Computed values

According to binary-encounter-Bethe (BEB) theory on G0W0 levels//ωB97X-D3(BJ), gaseous IrCl2(NH2) (name: amidodichloroiridium) (remark: not checked against measurements) has a total electron-impact ionization cross section at 10 eV of 0.452 Å², a total electron-impact ionization cross section at 12 eV of 1.32 Å², a total electron-impact ionization cross section at 15 eV of 3.66 Å², a total electron-impact ionization cross section at 20 eV of 7.50 Å², a total electron-impact ionization cross section at 30 eV of 12.4 Å² and a total electron-impact ionization cross section at 50 eV of 16.2 Å².
At the harmonic transition-state theory on rev-vdW-DF2 level, the reaction SiH2Cl2* → SiH2Cl* + Cl* on Si-terminated Mo3Si(110) precovered with 5.9 I per nm² (1.35 nm² cell) (remark: this method missed its lab check on clean surfaces' barriers; the saddle has no imaginary mode on a rigid slab; the layer rearranges into a higher form than its reference, and a lower one may exist; DFT didn't follow the whole path) shows a log10 of the backward rate constant in site⁻¹ s⁻¹ at 300 °C and unit coverages of 7.6.
According to r2SCAN+rVV10//rev-vdW-DF2, the elementary step AlH2(CH3)* → AlH(CH3)* + H* on the Al/Cu-terminated θ-CuAl2(101) surface (remark: this method puts whole depositions too far uphill) has an energy of reaction with all species adsorbed separately of -0.26 eV.
According to r2SCAN+rVV10, the band of the antisymmetric C-H stretch of CH3 bonded to N (the higher in wavenumber of 2 such; 5 modes per cell) at the reacting site after the step Mg-O-H* + Hf(NMe2)4 → Mg-O-Hf(NMe2)3* + HNMe2 (earlier: MgCp2 binds at O-H and loses Cp as CpH, then H2O replaces the grafted group's Cp with OH, releasing CpH) on SiO2(101) (α-cristobalite, 4.9 single silanols/nm²) (simulation cell of 1.6 nm²) (remark: not checked against measurements; the product may have lower forms) has a per-cell infrared absorption intensity for light polarized normal to the surface of 27 km/mol.